DFT results

crystal, symmetry, case, method, remark, substitution energy E_sub [eV]
Sb4Te3, "R-3m, #166", "substitutional Se impurity at the Te site (3-fold site), substitution level 1/12", DFT (r2SCAN), -, -0.1
Sn2Ni4YLa, "P-6m2, #187", "substitutional Cu impurity at the Ni site (next to 1 La, 4 Ni, 3 Sn and 3 Y), substitution level 1/16", BEEF-vdW, doubtful: it includes the strain energy of another functional's geometry, 0.2
C40 CrSi2, "P6222, #180", "substitutional Pt impurity at the Si site, substitution level 1/18", DFT (r2SCAN), -, 1.3
Bi3SbS2Te4, "Pm, #6", "substitutional P impurity at the Sb site, substitution level 1/4", SCAN+rVV10, doubtful: it includes the strain energy of another functional's geometry, 0.7